{"compound": "amorphous InGaZnO4 of low density (5.53 g/cm³)", "system": "O atom (bonded to 2 In and 1 Ga; to 2 In and 2 Ga without the defect; 2.48 Å from the defect) at an O vacancy (charge +2; the missing O was bonded to 2 In and 1 Zn; nearest metals In at 2.2 Å, In at 2.4 Å, Zn at 2.6 Å, Zn at 3.7 Å and Zn at 3.7 Å)", "method": "DFT-r2SCAN", "remark": "not checked against measurements; a learned potential made the glass; without the cell's charged background, about 0.2 eV higher per unit of positive charge; with the core hole its sign may differ", "initial-state O 1s binding-energy shift (relative to its element's mean in the defect-free film) [eV]": -0.19, "initial-state O 1s binding-energy shift (relative to the same atom without the defect) [eV]": -0.16}